First-principles data

## non-defective Al-O bond near the SiO2-on-Al0.25Ga0.75N interface (polar faces), 0.1 Å into the amorphous SiO2 from interface 1, the metal face, (0001), of Al0.25Ga0.75N against SiO2, total charge 0, reaction: Al-O + H2 → Al-H + H-O
r2SCAN meta-GGA results
remark: one path at one site in one model; the reactants have a lower arrangement; not checked against measurements
energy of the initial state relative to the neutral site alone and H2 in the gas: 0.16 eV

## oxygen vacancy (V_O) close to the interface of SnO(001) with amorphous Al2O3, 2.7 Å into the amorphous Al2O3 from interface 1, total charge 0, reaction: the O vacancy + H2 → 2 H on its cations
RPBE results
remark: one path at one site in one model; not checked against measurements
energy of the initial state relative to the neutral site alone and H2 in the gas: 0.25 eV
energy of the transition state relative to the neutral site alone and H2 in the gas: 0.80 eV

## missing oxygen atom near the interface of o-HfO2(100) on a-SiO2, 1.8 Å into the orthorhombic HfO2 from interface 1, total charge 0, reaction: the O vacancy + H2 → 2 H on its cations
r2SCAN meta-GGA results
remark: one path at one site in one model; an end point may not be fully relaxed; not checked against measurements
energy of the initial state relative to the neutral site alone and H2 in the gas: 0.07 eV

## a regular Si-O bond near the interface of Al2O3 on 4H-SiC(0001), 0.0 Å into the amorphous Al2O3 from interface 1, the Si face, (0001), of 4H-SiC against Al2O3, total charge 0, reaction: Si-O + H2 → Si-H + H-O
r2SCAN meta-GGA results
remark: one path at one site in one model; not checked against measurements
energy of the initial state relative to the neutral site alone and H2 in the gas: 0.59 eV
energy of the transition state relative to the neutral site alone and H2 in the gas: 3.03 eV
energy of the final state relative to the neutral site alone and H2 in the gas: 1.84 eV